Simulation summary

Calculations on Ti2AlSiGe in Imm2 (in the Hf2AlSiGe lattice) with PBEsol (remark: without LO-TO splitting) yield a highest phonon wavenumber at q = 0 (without LO–TO splitting) of 405 cm⁻¹.